| Crystal | Space group | System | Method | Remark | Work function [eV] |
|---|---|---|---|---|---|
| MnPdTe4 | C2/m, #12 | (010) surface plane, 6.0 Å thick | DFT-r2SCAN | - | 4.73 |
| Hf2PdCu | P4/mmm, #123 | (110) surface plane, 6.9 Å thick | DFT-PBEsol | - | 4.02 |
| Zr3Ta2AlC2 | P3m1 | (11-20) surface, 6.3 Å film | DFT (LDA) | - | 3.05 |
| TiIrGe | P-6m2, #187 | (11-20) surface plane, 4.2 Å thick | DFT-HSE06 | doubtful | 4.54 |